Computed values

AlSF in P4₂/mmc was studied in r2SCAN, of the electrons alone, at long wavelengths, where its refraction index equals 2.011 and its double refraction equals 0.164.

RbNaTlGaF₆ in F4̄3m was studied in r2SCAN, of the electrons alone, at long wavelengths, where its refraction index equals 1.577 and its double refraction equals 0.000.